Computed values

the aqueous half-reaction [MoOF(OH)2(H2O)2] + e⁻ ⇌ [MoF(OH)4(H2O)]⁻ by ωB97M-V/SMD//B3LYP-D4 with no outer waters and a literature proton hydration energy (remark: this method missed its lab check; the method's mean absolute error on like measurements is 0.49 V) -> standard reduction potential E° versus the standard hydrogen electrode -0.60 V
aqueous half-reaction [FeF4(H2O)2]⁻ + e⁻ ⇌ [FeF4]²⁻ + 2 H2O by r²SCAN-D4/SMD//B3LYP-D4 with no outer waters and a literature proton hydration energy (remark: the same calculation in ωB97M-V/SMD missed its lab check; the method's mean absolute error on like measurements is 0.26 V) -> standard reduction potential E° versus the standard hydrogen electrode -1.00 V
aqueous half-reaction [Cu(NH3)4(H2O)2]²⁺ + e⁻ ⇌ [Cu(NH3)4]⁺ + 2 H2O by PBE0-D3(BJ)/SMD//B3LYP-D4 with no outer waters and a literature proton hydration energy (remark: the same calculation in ωB97M-V/SMD missed its lab check; the method's mean absolute error on like measurements is 0.38 V) -> standard reduction potential E° versus the standard hydrogen electrode -0.08 V
aqueous [Fe(C2O4)(H2O)4]⁺/[Fe(C2O4)(H2O)4] redox couple, ligand, in any protonation state: oxalate by PBE0-D3(BJ)/SMD//B3LYP-D4 with no outer waters and a literature proton hydration energy (remark: the same calculation in ωB97M-V/SMD missed its lab check; the method's mean absolute error on like measurements is 0.38 V) -> standard reduction potential E° versus the standard hydrogen electrode 0.88 V
the aqueous half-reaction [Cu(NH3)(H2O)4]²⁺ + e⁻ ⇌ [Cu(NH3)(H2O)2]⁺ + 2 H2O by ωB97M-V/SMD//B3LYP-D4 with 12 explicit outer waters (remark: the method's mean absolute error on like measurements is 0.19 V) -> standard reduction potential E° versus the standard hydrogen electrode 0.14 V
aqueous half-reaction [Co(CH2N5)(H2O)5]²⁺ + e⁻ ⇌ [Co(CH2N5)(H2O)5]⁺, ligand, in any protonation state: 5-aminotetrazolate by LC-ωPBE-D3(BJ)/SMD//B3LYP-D4 with no outer waters and a literature proton hydration energy (remark: the same calculation in ωB97M-V/SMD missed its lab check; the method's mean absolute error on like measurements is 0.44 V; a ligand is largely a radical, so the oxidation state is only formal) -> standard reduction potential E° versus the standard hydrogen electrode 1.54 V
aqueous half-reaction [MoOF2(OH)3]²⁻ + H⁺ + e⁻ ⇌ [MoF2(OH)4]²⁻ by ωB97M-V/SMD//B3LYP-D4 with 12 explicit outer waters (remark: the method's mean absolute error on like measurements is 0.19 V) -> standard reduction potential E° versus the standard hydrogen electrode -0.31 V
aqueous half-reaction [Ce(C2H5NO2)(OH)(H2O)5]³⁺ + H2O + e⁻ ⇌ [Ce(C2H4NO2)(H2O)7]²⁺, ligand, in any protonation state: glycinate by r²SCAN-D4/SMD//B3LYP-D4 with no outer waters and a literature proton hydration energy (remark: the same calculation in ωB97M-V/SMD missed its lab check; the method's mean absolute error on like measurements is 0.26 V; Ce's f orbital was held fixed, which can move it by several kJ/mol) -> standard reduction potential E° versus the standard hydrogen electrode 0.66 V